Calculated properties

Crystal & Space group & System & Method & Remark & Result & lab value \\
\hline
ordered Cd0.5Zn0.5S & P-4m2 & - & DFT-LDA & - & calculated energy gap 1.3 eV & - \\
Sr3Ca & Pm-3m & - & GGA-PBEsol & - & modulus of rigidity (Hill average) 6.68 GPa; polycrystalline Young's modulus (Hill) 17.21 GPa; maximum zone-centre phonon frequency ω_max of the modelled cell 126.2 cm^-1; enthalpy of mixing ΔH_mix with respect to pure Fm-3m calcium and Fm-3m strontium 11.70 meV atom⁻¹; Voigt-Reuss-Hill Poisson ratio ν_VRH 0.287 & - \\
3C-SiC & F-43m & at 15 GPa & GGA-PBEsol & - & Voigt-Reuss-Hill Poisson ratio ν_VRH 0.211; longitudinal sound speed in the polycrystalline material 12.58 km s⁻¹; v_t (polycrystal) 7.616 km s⁻¹; Θ_D (elastic) 1174 K & SiC (3C, F-43m) at ambient pressure: Debye temperature = 1200 K; SiC (beta, F-43m) at ambient pressure: Poisson's ratio = 0.16 (ceramic, sintered, about 93% dense); SiC (cubic, F-43m) at ambient pressure: longitudinal speed of sound = 11.2 km/s; SiC (phase not stated) at ambient pressure: transverse speed of sound = 7.27 km/s \\
magnesium oxide & Fm-3m & +2.4% biaxial (001) strain at constant perpendicular cell length & PET-OMAD-S (machine-learned potential) & - & strain energy 11.80 meV atom⁻¹; average in-plane normal stress (+ tensile, − compressive) 7.725 GPa & - \\
Ba1 Br2 N2 Sr3 & Pm & - & GGA-PBEsol & - & v_t (polycrystal) 2.307 km s⁻¹; Θ_D (elastic) 261.5 K & - \\
diruthenium phosphide & Fm-3m & - & r²SCAN & - & D(E) averaged from about 0.2 eV below to about 0.2 eV above E_F 1.231 states/eV per atom; average Fermi velocity 4.877 10⁵ m/s & - \\
Zr2N2S & P-3m1 & -1.5% biaxial strain in the (0001) plane & r²SCAN & - & strain energy 7.778 meV atom⁻¹; average in-plane normal stress (+ tensile, − compressive) -5.665 GPa & - \\
CrB-type calcium monosilicide & - & - & WC & - & D(E) averaged from about 0.2 eV below to about 0.2 eV above E_F 0.461 states/eV per atom; average Fermi velocity 3.733 10⁵ m/s & - \\
InI & Cmcm & at 4 GPa & GGA-PBEsol & - & longest center-to-vertex distance in the I coordination polyhedron 3.254 Å; volumetric strain -12.21 % & - \\
hexagonal niobium disilicide & - & - & GGA-PBEsol & - & calculated energy gap 0.0 eV & band gap = 0 eV (a metal, no gap) \\
Ag1 Al2 Cu1 & Fm-3m & lattice fixed to that of RhCuAl2 & r²SCAN & - & D(E) averaged from about 0.2 eV below to about 0.2 eV above E_F 0.290 states/eV per atom; average Fermi velocity 8.130 10⁵ m/s & - \\
C3 Ta1 Zr2 & I4/mmm & - & PET-OMAD-S (machine-learned potential) & without LO-TO splitting & highest Γ-point phonon frequency 659 cm^-1 & - \\
C2 Hf1 Nb1 & I41/amd & - & DFT-LDA & - & volume per atom 11 Å^3/atom & - \\
antiperovskite Sc3AlC & Pm-3m & - & GGA-PBEsol & - & Voigt-Reuss-Hill Poisson ratio ν_VRH 0.176; longitudinal sound speed in the polycrystalline material 8.317 km s⁻¹; v_t (polycrystal) 5.212 km s⁻¹; Θ_D (elastic) 653.6 K & - \\
zinc-blende ZnSe & F-43m & 3 GPa & PET-OMAD-S (machine-learned potential) & - & longitudinal sound speed in the polycrystalline material 4.484 km s⁻¹; v_t (polycrystal) 2.227 km s⁻¹; Θ_D (elastic) 267.9 K & ZnSe (F-43m) at ambient pressure: longitudinal speed of sound = 4.27 km/s (298 K), transverse speed of sound = 2.46 km/s, Debye temperature = 271 K \\
C1 Mo1 Ti1 & I-4m2 & - & r²SCAN & - & in-plane ρ_0 × λ (⊥ c) 17.28 10⁻¹⁶ Ω m²; Voigt-Reuss-Hill Poisson ratio ν_VRH 0.292; longitudinal sound speed in the polycrystalline material 7.091 km s⁻¹; v_t (polycrystal) 3.843 km s⁻¹; Θ_D (elastic) 544.3 K & - \\
GeC & R-3m & +1.2% uniaxial strain along [0001] & GGA-PBEsol & - & calculated energy gap 0.3 eV & - \\
lithium oxide & Fm-3m & +1.2% (111) biaxial strain & GGA-PBEsol & - & strain energy 0.922 meV atom⁻¹; average in-plane normal stress (+ tensile, − compressive) 2.072 GPa & - \\
Ir1 Pt3 & P-6m2 & lattice fixed to that of Ru3Ir & GGA-PBEsol & - & D(E) averaged from about 0.2 eV below to about 0.2 eV above E_F 1.515 states/eV per atom; average Fermi velocity 3.377 10⁵ m/s; Drude plasma energy ħω_p averaged over directions 7.325 eV; Drude plasma frequency for light polarized in the basal plane 7.403 eV; Drude plasma energy ħω_p along the c axis 7.166 eV; ρ × λ (directional average) 4.705 10⁻¹⁶ Ω m² & - \\
cubic niobium monocarbide & - & +1.6% (111) biaxial strain & AM05 & - & D(E) averaged from about 0.2 eV below to about 0.2 eV above E_F 0.371 states/eV per atom; average Fermi velocity 7.874 10⁵ m/s; Drude plasma energy ħω_p averaged over directions 7.395 eV; Drude plasma frequency for light polarized in the basal plane 7.323 eV; Drude plasma energy ħω_p along the c axis 7.537 eV; ρ × λ (directional average) 7.197 10⁻¹⁶ Ω m² & - \\
ScAlN2 & P4/mmm & - & r²SCAN & - & volume per atom 10 Å^3/atom & - \\
In1 Rb1 Te2 & I4/mcm & - & WC & - & directionally averaged hole effective mass (harmonic mean) 0.681 m₀ & - \\
C1 Hf1 N2 Zr2 & P3m1 & - & LDA (VWN) & - & D(E) averaged from about 0.2 eV below to about 0.2 eV above E_F 0.287 states/eV per atom & - \\
wurtzite BeO & P63mc & - & GGA-PBE & - & electron effective mass 0.55 m₀ & - \\